DFT results

Q: What does SevenNet-l3i5 (machine-learned potential) give for Hf$_4$H$_7$O (P-43m)?
A: The E$_{form}$ is -0.7 eV atom⁻¹.

Task: estimate the AM05 result for ordered Sn$_{0.5}$Ge$_{0.25}$Si$_{0.25}$O$_2$ (I-4) (remark: doubtful: it includes the strain energy of another functional's geometry).
Answer: E$_{form}$ -1.7 eV atom⁻¹

Task: estimate the DFT (PBEsol) result for ordered Hf$_{0.25}$Zr$_{0.25}$Ti$_{0.5}$Si$_{0.5}$Ge$_{0.5}$ (Pm) (superlattice with a 1 + 1 repeat) (remark: doubtful: it includes the strain energy of another functional's geometry).
Answer: E$_{form}$ -0.8 eV atom⁻¹

Task: estimate the DFT (r2SCAN) result for MnCoAs (F-43m) (remark: doubtful: it includes the strain energy of another functional's geometry).
Answer: E$_{form}$ -0.3 eV atom⁻¹

Task: estimate the DFT (PBEsol) result for Th2P2SeS (P4mm) (1 + 1 superlattice).
Answer: E$_{form}$ -1.5 eV atom⁻¹

Q: What does MACE-MPA-0 (machine-learned potential) give for YSc2N3 (P-3m1)?
A: The E$_{form}$ is -1.8 eV atom⁻¹.

Task: estimate the PBE+D3(BJ) result for NbMoSe$_4$ (Cm).
Answer: E$_{form}$ -0.8 eV atom⁻¹

Task: estimate the DFT (PBE) result for BaSrCuO$_2$Te (P4/mmm) (superlattice with a 2 + 2 repeat).
Answer: E$_{form}$ -1.7 eV atom⁻¹